Ca₂V₂O₇ (calcium pyrovanadate) (space group #12); r²SCAN; gap slope with pressure 9.7 meV/GPa; theoretical gap slope with log volume -0.74 eV; theoretical least direct gap slope with log volume -0.64 eV; hydrostatic bulk modulus 76.8 GPa
Ni₂Fe₃Sb(PO₄)₆ (space group #146); r2SCAN+U; gap slope with pressure 36.0 meV/GPa; theoretical gap slope with log volume -5.15 eV; theoretical least direct gap slope with log volume -4.88 eV; log moment slope with log volume 0.02; hydrostatic bulk modulus 143 GPa